Simulation summary

r2SCAN run on Bi2TeO6 (P2_1/c) finished: elastic constant (C46) = 6.4 GPa